(110)-oriented Ag2HgGeS2Se2 surface [No. 42], 11.5 Å thick film | r²SCAN | calculated lowest direct band-gap energy E_dir 1.316 eV
HfTiVSe6, neutral point defect Va_Se (next to 2 Ti and 1 V) in a sheet, supercell size: 27 atoms | HSE06 | spin polarization P close to the Fermi level 68.54 % | total magnetic moment per cell 5 μB | largest local magnetic moment (spin contribution) 1.807 μB
(001)-oriented TiVN surface [No. 14], 8.6 Å thick film | r²SCAN | average DOS within approximately ±0.2 eV of the Fermi level 0.730 states/eV per atom
Nb3S4 [No. 176], vanadium-for-Nb substitution, 1/12 substitution | GFN1-xTB (tight binding) | average DOS within approximately ±0.4 eV of the Fermi level 1.044 states/eV per atom
(0001)-oriented Mn3Sn surface [No. 194], 4.2 Å thick film | r²SCAN (remark: doubtful) | vacuum work function 4.27 eV
Mn4AuC2As [No. 187], neutral point defect Va_C, supercell size: 32 atoms | r2SCAN+rVV10 | average DOS within approximately ±0.4 eV of the Fermi level 0.428 states/eV per atom | spin polarization P close to the Fermi level -24.50 % | total magnetic moment per cell 42.21 μB | largest local magnetic moment (spin contribution) 3.172 μB
Mg2LaZn2 [No. 139] | HSE12 | calculated Eg 0.00 eV
Ti2VC [P63/mmc], neutral C vacancy, 32-atom cell | r²SCAN | mean outward displacement of first-shell atoms from the defect site 0.059 Å